Simulation summary

SnLi2Tl2S4 (Ibam, orthorhombic) by DFT (PBE) → mean electron mass 0.51 electron masses
ordered W0.25Mo0.75Se0.5Te1.5 (P3m1, trigonal), uniaxially strained by +3% along [1-100] by rev-vdW-DF2 → mean transverse strain -0.592 %